compound	symmetry	case	method	mean distance to the nearest neighbour [Å]	mean distance from the As site to its first shell of neighbours [Å]
As3N5	#44	lattice fixed to that of P3N5	r2SCAN meta-GGA	1.766	1.784